Computed values

crystal; symmetry; case; theory; remark; result; expt.
Sc2Zn3Ge; R-3m; -; DFT-PBEsol; -; "lowest optical phonon at the zone centre (negative if imaginary) 85.81 cm⁻¹; resistivity from phonons at 300 K (in the basal plane) 28.19 μΩ cm; resistivity from phonons at 300 K (along c) 25.84 μΩ cm; electron-phonon coupling constant λ 0.358; electrons' mean free path at 300 K 5.221 nm"; -
Ni2ZnGe; P4/mmm, #123; -; rVV10; -; volume 12.6 Å³/atom; -
rock-salt CsF; -; +0.8% uniaxial strain along [001]; rSCAN; -; mean electron mass 0.42 m_e; -
SrSnHgO2Br2; Cm, #8; -; DFT-PBEsol; without LO-TO splitting; top optical phonon 539 cm-1; -
Mg2NbN3; C2/c, #15; -; DFT-r2SCAN; -; "lowest optical phonon at the zone centre (negative if imaginary) 132.2 cm⁻¹; mean lattice thermal conductivity at 300 K 21.23 W/(m K); mean lattice thermal conductivity at 300 K with a single isotope of each element 21.50 W/(m K)"; -
CaBeSe2; Cm; -; DFT-r2SCAN; -; "density 3.697 g/cm³; mean distance to the nearest neighbour 2.336 Å; lattice constant a 14.47 Å; lattice constant b 3.893 Å; lattice constant c 6.760 Å; β of the conventional cell 102.2 °"; -
Sr2TaNO3; Cmcm, #63; -; SevenNet-0 (machine-learned potential); without LO-TO splitting; top optical phonon 846 cm-1; -
Li2MgGeTe4; I-4; -; PBEsol0; -; calculated smallest direct gap 2.871 eV; -
MoAl2; P4/mmm; -; DFT-HSE06; -; calculated band gap 0.00 eV; MoAl2 (phase not stated): band gap = 0 eV (metallic, no gap)
Sr6SnPbNF; F-43m; on the lattice of Ca6SnPbNF; B3LYP; -; calculated smallest direct gap 0.457 eV; -
Pb4S2SeTe; C2/m, #12; -; TM; doubtful: it includes the strain energy of another functional's geometry; energy of formation -0.52 eV/atom; -
ordered W1.5Mo1.5Pt; P-4m2, #115; -; EAM (force field); -; "elastic constant C44 55.70 GPa; Poisson's ratio (Hill average) 0.397; longitudinal speed of sound in a polycrystal 3.669 km/s; transverse speed of sound in a polycrystal 1.514 km/s; elastic Debye temperature 198.8 K"; -
MgZn2Se3; I-4m2, #119; -; WC; -; volume 23.6 Å³/atom; -
NbTi2C2; R-3m, #166; -; PET-OMAD-S (machine-learned potential); without LO-TO splitting; top optical phonon 633 cm-1; -
MgSc2Ta; Cmmm; -; DFT-r2SCAN; -; "density of states within about 0.2 eV of the Fermi level 1.039 states/eV per atom; mean Fermi velocity 2.636 10⁵ m/s; Drude plasma energy (mean over directions) 3.645 eV; resistivity times mean free path, ρλ (mean over directions) 13.37 10⁻¹⁶ Ω m²"; -
In2SnTe5; P1, #1; -; DFT-PBEsol; without LO-TO splitting; top optical phonon 179 cm-1; -